Calculated properties

formula	symmetry	case	functional	result
Ti3NbN4 (titanium niobium nitride)	P4/mmm, tetragonal	(110)-oriented surface, film 4.3 angstroms in thickness	DFT (PBEsol)	density of states N(E) averaged over approximately EF ± 0.2 eV 0.579 states/eV per atom
NiRhCuAl intermetallic	Pmm2, orthorhombic	(110)-oriented surface, film 6.4 angstroms in thickness	r2SCAN meta-GGA	density of states N(E) averaged over approximately EF ± 0.2 eV 0.784 states/eV per atom
Mn2Fe2Co intermetallic	C2/m, monoclinic	(100)-oriented surface, film 17.2 angstroms in thickness	r2SCAN meta-GGA	density of states N(E) averaged over approximately EF ± 0.2 eV 0.735 states/eV per atom; spin polarisation in the vicinity of the Fermi level 24.74 %; maximum spin magnetic moment on a single atom 3.520 Bohr magnetons
HfPtSe2Te2	Pm, monoclinic	-	PBE+D3(BJ)	density of states N(E) averaged over approximately EF ± 0.2 eV 0.163 states/eV per atom
B2 NiAl(110) slab	Pm-3m, cubic	film 12.2 angstroms in thickness	DFT (PBEsol)	density of states N(E) averaged over approximately EF ± 0.2 eV 0.444 states/eV per atom
MoCo	-	(101) film, about 8 Å thick ({111} on the underlying cubic axes)	DFT (PBEsol)	density of states N(E) averaged over approximately EF ± 0.2 eV 1.268 states/eV per atom
pyrite-type PtBi2(001) slab	Pa-3, cubic	film 10.1 angstroms in thickness	DFT (PBE)	density of states N(E) averaged over approximately EF ± 0.2 eV 0.418 states/eV per atom
RuNi3 intermetallic	Pmmn, orthorhombic	-	optB88-vdW	density of states N(E) averaged over approximately EF ± 0.2 eV 1.814 states/eV per atom